Computed values

According to r2SCAN meta-GGA, a (11-20) slab of Ba-Sr-Ca compound BaSr2Ca4 (P3m1, trigonal) (4.0 Å film) has a mean NN distance of 4.026 Å, a distance between the top and bottom atomic planes of the slab of 2.869 Å and a minimum atomic pair distance r_min of 3.935 Å.
At the r²SCAN+rVV10 level, substitutional Bi on the Mn site (Bi_Mn) in MnCl2Br2 (P-1, triclinic) (1 in 6) shows a net spin magnetisation per cell of 14 Bohr magnetons and a highest spin moment of any atom of 3.067 Bohr magnetons.
At the r²SCAN+rVV10 level, Ca3SiO4Br2 (P-1, triclinic) shows a m_e* of 0.39 m_e.
According to DFT-LDA, a (11-20) slab of Sr-Au-Bi compound SrAuBi (P6_3mc, hexagonal) (9.6 Å film) has a calculated electronic band gap of 0.00 eV.
At the SevenNet-l3i5 (machine-learned potential) level, lanthanum yttrium selenide (La4YSe5) (I4/m, tetragonal) shows a formation energy from the elements of -1.95 eV per atom.
At the PET-OMat-S (machine-learned potential) level, the Co-Pd compound Co4Pd (P-3m1, trigonal) shows a C44 of 70.22 GPa, a Poisson's ratio from the Hill-averaged bulk and shear moduli of 0.296, a speed of sound (longitudinal, polycrystalline) of 5.513 km s⁻¹, a polycrystalline shear wave velocity of 2.968 km s⁻¹ and a Debye temperature from elastic constants of 432.2 K.
At the HSE06 hybrid DFT level, a (1 1 0) slab of strontium calcium germanide (SrCa3Ge2) (Pmc2_1, orthorhombic) (8.5 Å film) shows an electron affinity of 2.14 eV.
At the r2SCAN meta-GGA level, a neutral N vacancy (next to 6 Nb) in TaNb7N5 (Amm2) (26-atom cell) shows an electronic DOS in a window of about ±0.4 eV centered on the Fermi energy of 0.586 states/eV per atom.